Simulation summary

PBEsol on HSE06 geometries run on c-indium sesquioxide, N_{O}-Zn_{In} pair, charge state +2, S = 1, In site with 6 O neighbors at 2.19 Å on average, approximate C1 symmetry finished: combined contribution of all indium atoms to the net spin magnetisation = 0.07 electrons, combined contribution of all nitrogen atoms to the net spin magnetisation = 1.11 electrons, combined contribution of all oxygen atoms to the net spin magnetisation = 0.77 electrons, combined contribution of all zinc atoms to the net spin magnetisation = 0.04 electrons